DFT results

| crystal | space group | case | method | remark | result |
|---|---|---|---|---|---|
| one W adatom on the S-terminated face of free-standing Janus WSSe monolayer (2H phase) | - | - | HSE | the same atoms are lower as another defect; such values missed their lab check | (-1/0) charge transition level above the VBM 1.86 eV; (-1/0) charge transition level below the CBM 0.38 eV; ε(0/-1) − E_vac -3.96 eV; (-2/-1) charge transition level above the VBM 2.53 eV; (-2/-1) charge transition level below the CBM -0.29 eV; ε(-1/-2) − E_vac -3.29 eV |
| α-quartz SiO2(10-10) with 7.6 vicinal silanols per nm² | - | etch step (*O)3Si(OH) + HF(g) + HF(g) → (*O)3SiF + HF(g) + H2O(g) (HF replacing OH, with a second HF as the proton's relay), 1.31 nm² cell | RPBE//r²SCAN+rVV10 | not checked against measurements | coadsorption energy E_coads of both reactant molecules (negative = bound) -0.67 eV; energy of reaction for infinitely separated reactants and products -0.05 eV; E(adsorbed products) − E(separated reactants) -0.49 eV; total desorption energy of the two gaseous products 0.45 eV |
| 4H-SiC | P6_3mc | rhodium interstitial (Rh_i), M_tot = 2 μ_B at q = +1, M_tot = 1 μ_B at q = 0, metastable state at q = +1 | r²SCAN | a lower electronic state was found; the carrier changes its orbital on the way; from an extrapolated curve; such barriers missed their lab check, and real ones can be far lower | hole capture barrier E_b (classical, CCD, initial charge state q = 0) 0.00 eV |
| dissociative (e,2e) ionization of gas-phase Si(NH2) to NH2⁺ and neutral Si | - | - | ωB97M-V//ωB97X-D3(BJ) | not checked against measurements | 0 K thermochemical limit for the reaction 15.54 eV |
| *NH2 → *NH + *H over Mo(111) | - | - | rev-vdW-DF2 | - | TS N···H distance (bond cleavage) 1.50 angstrom; transition-state imaginary-mode wavenumber with immobile slab atoms, sign dropped 1384 cm-1; net Bader charge on the adsorbate in the activated complex -0.94 e; ZPE correction to the forward barrier -0.22 eV |
| product complex of the gas-phase protolysis Ta((CH3)3CN)(N(CH3)2)3 + HCl → Ta((CH3)3CN)(N(CH3)2)2Cl + HN(CH3)2 | - | S = 0 | ωB97X-D3(BJ) | - | ΔS(298 K, 1 bar) relative to separated reactants -152.0 J/(mol K); overall charge on the first reactant's atoms by Hirshfeld (stockholder) partitioning 0.15 e |
| O-deficient, Al-doped monoclinic HfO2 (P21/c), 18.8% of cation sites holding Al and 4.69% of O sites empty for charge neutrality | - | fully relaxed Hf26Al6O61 supercell, one special quasi-random structure | HSE | not checked against measurements | average ion-clamped dielectric constant ε_∞ 4.00 |
| hexagonal Ti2AlC | P6_3/mmc | O trapped at a vacancy of Ti, O with 3 Ti neighbors, one Al vacates its site to form the antisite Al_Ti | r²SCAN | - | closest O-Ti contact 1.96 angstrom; distance from O to the nearest ideal Al lattice site (vacant) 1.17 angstrom |
| isolated Ti⁰–Ti⁰ atom pair | - | lowest state found, head-on (180° c.m. scattering), c.m. energies | scalar-relativistic PBE0 | not checked against measurements | apsis of the collision at 1 eV 1.562 angstrom; apsis of the collision at 3 eV 1.484 angstrom; apsis of the collision at 10 eV 1.333 angstrom; apsis of the collision at 30 eV 1.148 angstrom; apsis of the collision at 100 eV 0.909 angstrom; apsis of the collision at 300 eV 0.695 angstrom |
| O_i in amorphous InGaZnO4 | - | at a site where it rests at charge 0 as a peroxide ion, with O bonded to Ga at 1.99 Å, Zn at 2.06 Å, In at 2.30 Å, and O bonded to Zn at 1.99 Å, Zn at 2.20 Å, Fermi level at the conduction band minimum, against ½O2 | r²SCAN | a learned potential made the glass; not checked against measurements, and a related check on crystals missed; a single hole may be bound too weakly; one site in one model | defect formation energy, q = -1 -0.41 eV |
| regular In-O bond near the a-Al2O3/a-InGaZn4O7 interface | - | 2.0 Å into the amorphous InGaZn4O7 from interface 2, total charge 0, reaction: In-O + H2O → In-OH + H-O | RPBE | one path at one site in one model; not checked against measurements | relative energy of the initial state (zero: separated neutral site and H2O gas molecule) 1.16 eV; formation energy of the final state from the neutral site and gas-phase H2O 1.61 eV |
| F_Ti in Ti(0001) (site depth 4.5 Å) | - | F moves off-site on relaxation | RPBE on rescaled rev-vdW-DF2 geometries | the same calculation in rev-vdW-DF2 missed its lab check on pure metals; magnetic, but relaxed without spin | formation energy of substitutional F on the Ti site relative to HF(g) − 1/2 H2(g) and Ti(s) 0.81 eV |
| amorphous In-Ga-Zn-O (In:Ga:Zn = 3:1:1) | - | In atom (neighbours O at 1.97, 2.04, 2.09 and 2.10 Å; nearest metal In at 3.06 Å; 2.56 Å from the defect) at an O vacancy (charge +1; the missing O was bonded to 4 In; nearest metals In at 2.1 Å, In at 2.2 Å, In at 2.6 Å, In at 2.6 Å and In at 3.7 Å) | HSE06 on r²SCAN geometries | not checked against measurements; a learned potential made the glass; it may ionize in a larger cell; this method's Ga and In couplings were 30 to 70% too small in two measured radicals; the isotropic part lacks core polarization; this form is never the stable one in HSE06 | isotropic hyperfine parameter a for In-115 115 MHz; ¹¹⁵In HFCC (smallest-magnitude principal component) 114 MHz; intermediate-magnitude principal value of the ¹¹⁵In hyperfine tensor 114 MHz; ¹¹⁵In hyperfine coupling tensor principal component (largest in magnitude) 117 MHz |
| gaseous ZrHCl2 | - | name: dichlorohydridozirconium | ωB97M-V without VV10//ωB97X-D3(BJ) | not checked against measurements | static electronic polarizability (α_xx + α_yy + α_zz)/3 11.5 Å^3 |
| fully strained (unrelaxed in-plane) epitaxial Ru layer on Co(0001) | - | - | GGA-PBEsol | the same calculation in r2SCAN+rVV10 missed its lab check on wetting | energy change per atom on transferring metal from its unstrained bulk to monolayer 1 (negative when it wets) 0.62 eV; incremental formation energy per atom of layer 2 vs. unstrained bulk metal 0.66 eV; incremental formation energy per atom of layer 3 vs. unstrained bulk metal 0.67 eV; change in surface energy on adding the first monolayer, relative to the bulk metal 1.91 J/m²; first-layer binding energy per atom with respect to isolated gas-phase atoms (positive if bound) 7.14 eV; energy per atom to bury the first monolayer beneath the top substrate layer 0.14 eV |
| amorphous Ta2O5 surface bearing 4.7 OH groups per nm² | - | inhibitor layer of pyridine (bound by pyridine → pyridine*), slab cell with a surface area of 1.27 nm² | rev-vdW-DF2//r²SCAN+rVV10 | r2SCAN+rVV10 missed its lab check on layers' densities and losses; one more molecule would fit; one patch of a glass that a learned potential made; the slab has a lower form | saturation density of molecules, until sites are exhausted or further molecules bind over 0.5 eV more weakly than the first 1.6 molecules per nm² |
| atomic hydrogen adsorbed as a layer on Rh(211) | - | lateral cell area: 1.07 nm² | rev-vdW-DF2 | - | φ (coverage 11.2 nm⁻²) 5.63 eV; q_Bader per adsorbate (average, 11.2 nm⁻²) -0.14 e; φ (coverage 13.1 nm⁻²) 5.68 eV; q_Bader per adsorbate (average, 13.1 nm⁻²) -0.13 e; φ (coverage 16.9 nm⁻²) 5.61 eV; q_Bader per adsorbate (average, 16.9 nm⁻²) -0.12 e |
| gaseous TiH3 | - | name: titanium trihydride | ωB97M-V//ωB97X-D3(BJ) | - | Ti 3d component of the MO hosting the attached electron after geometry relaxation of the anion 97 %; r_rms (added-electron orbital, anion at its optimized geometry) 1.1 angstrom |
| Ti(HN(CH3)2)(NH2)* → Ti(NH2)* + HN(CH3)2* on the N/Ti-terminated TiN(100) surface | - | - | r²SCAN+rVV10//rev-vdW-DF2 | the same calculation in rev-vdW-DF2 missed its lab check | intrinsic activation energy of the surface step, from the adsorbed reactant 0.98 eV |
| gas-phase dissociation Te(tBu)⁺ → Te + tBu⁺ | - | - | ωB97M-V//ωB97X-D3(BJ) | not checked against measurements | 0 K dissociation energy 0.62 eV |
| MoSi2 | I4/mmm | free-standing 0.8 nm diameter [100] nanowire, 12 atoms per repeat, as Mo4Si8, 300 K, current along the wire | r²SCAN | not checked against measurements; another spin state competes | ballistic conductance G_b 3.16 G₀; area-normalized ballistic conductance 0.488 ×10¹⁵ S/m²; area-normalized ballistic conductance relative to bulk 4.51; conductivity relative to bulk at the same constant relaxation time 1.81 |
| hydrogenated amorphous silicon (a-Si:H) containing 10% hydrogen (H12Si108 supercell) | - | reaction Si-H + H2 → Si-H + H2 of one molecule with one Si-H bond, at one 1.5 Å bond picked as typical, with the attacked Si bonded to H at 1.50, Si at 2.38, Si at 2.39 and Si at 2.41 Å, and the leaving H to 1 Si, before the molecule comes | r²SCAN+rVV10 | a learned potential made the glass | Bader atomic charge Q of the attacked silicon centre 0.58 e; net atomic charge of the leaving H from Bader analysis -0.64 e |
| the gas-phase ion-pair formation e⁻ + i-C3F7CN → CF3CF(CF2)CN⁺ + F⁻ + e⁻ | - | parent molecule: heptafluoroisobutyronitrile | ωB97M-V//ωB97X-D3(BJ) | not checked against measurements | 0 K thermochemical limit for the reaction 11.11 eV |
| amorphous Al2O3 with 7.2 F per nm² | - | C atom (bonded to 2 H and C, and to Al of the surface) of intact adsorbed AlEt3, coverage 0.90 per nm² | r²SCAN on r²SCAN+rVV10 geometries | one small patch, and a learned potential made the glass; the surface is metastable, as it has a lower form; partly dissociated, with a bond stretched by over 18%; a bond of the surface opens | Bader atomic charge q(C) in the electronic ground state -0.60 e; Bader charge of C with the core hole (hole charge included) -1.36 e; core-hole-induced increase in the adsorbate's Bader electron count (overestimates CT) 0.14 |
| a-Si3N4 slab terminated by NH2 (4.3 nm⁻²) and NH (4.3 nm⁻²) | - | reaction [C4H10O3Si]H* + Hf(NMe2)4 → [C4H10O3Si]Hf(NMe2)3* + HNMe2 (Hf(NMe2)4 = tetrakis(dimethylamido)hafnium) at a full inhibitor layer of butyltrihydroxysilane (bound by Si(nBu)(OH)3 + NH2* → SiC4H11O3* + NH3; 3.4 per nm²), 1.16 nm² slab cell, gas phase at 10 Pa | transition-state theory on r²SCAN+rVV10 | not checked against measurements; its edge-sharing tetrahedra may be unusually reactive; one patch of a glass that a learned potential made; the slab has a lower form; with estimated vibrations | activation energy for reaction out of the adsorbed state from the Arrhenius equation at 250 °C 0.46 eV; base-10 logarithm of the Arrhenius A factor for reaction from the adsorbed precursor state in s⁻¹ at 250 °C 8.4; log10 of the rate constant from the adsorbed state in s⁻¹ at 250 °C 3.9; base-10 logarithm of the reverse rate coefficient in s⁻¹ at 250 °C 3.5; log10 of the reactive sticking coefficient at 250 °C -8.5 |
| hexagonal NbAu2 | P6/mmm | r²SCAN geometry | r²SCAN+SOC | the lattice has imaginary phonons at 295 K in one or more functionals | mean Fermi velocity v_F 7.77 ×10⁵ m/s |
| bare (110)-oriented tungsten surface | - | O atom (bonded to Mo, and to 3 W of the surface) of intact adsorbed MoO2Cl2, coverage = 0.88/nm2 | PBEsol ΔSCF on r²SCAN+rVV10 geometries | not checked against measurements; partly dissociated, with a bond stretched by over 18%; at best metastable, as a reacted form is lower | O 1s binding energy shift relative to O bonded to Mo in gas-phase MoO2Cl2 (work function of the adsorbate-free surface added) -2.19 eV |
| gas-phase negative ion formation via e⁻ + AsF5 → AsF4 + F⁻ | - | - | PBE0-D3(BJ)//ωB97X-D3(BJ) | not checked against measurements | 0 K thermochemical limit for the reaction 0.86 eV |
| CCCC* dissociation into CCC* and C* on the Al/Ni-terminated NiAl(110) surface | - | - | rev-vdW-DF2 | not checked against measurements | energy change of the surface reaction, each species adsorbed on its own 0.03 eV |
| cubic TaC | Fm-3m | vacancy-mediated platinum diffusion, substitutional on the C site, paired with a C vacancy, chemical potentials limited by the elemental phases or spontaneous vacancy formation, competing compounds neglected | RPBE on r²SCAN geometries | the same calculation in r2SCAN missed its lab check; diffusion in real samples may be far faster | activation energy for diffusion including vacancy formation in the tantalum-rich limit 3.00 eV; activation energy for diffusion including vacancy formation in the carbon-rich limit 3.42 eV |
| Ru (0001), bare | - | reaction [C2H3O2]* + Ru(chd)(CO)3 → [C2H3O2]Ru(chd)(CO)2* + CO (Ru(chd)(CO)3 = tricarbonyl(1,3-cyclohexadiene)ruthenium) at a full inhibitor layer of acetic acid (bound by AcOH → C2H3O2* + ½ H2; 7.6 per nm²), slab cell with a surface area of 1.57 nm² | r²SCAN+rVV10 | an unconfirmed saddle | reacting Ru···O separation at the transition state 2.82 angstrom; reacting Ru···C separation at the transition state 2.82 angstrom |
| *CHCHC(CHC)CHC → *CCHC(CHC)CHC + *H over Co(0001) | - | - | harmonic transition-state theory on optB88-vdW//rev-vdW-DF2 | the same calculation in rev-vdW-DF2 missed its lab check on barriers | log₁₀ of the forward rate constant k_f (s⁻¹) at 200 °C 8.2; log₁₀ of the forward rate constant k_f (s⁻¹) at 300 °C 9.1; log₁₀ of the forward rate constant k_f (s⁻¹) at 400 °C 9.7; common logarithm of the rate constant of the back reaction in s⁻¹ per site, at 300 °C and unit coverages 8.8 |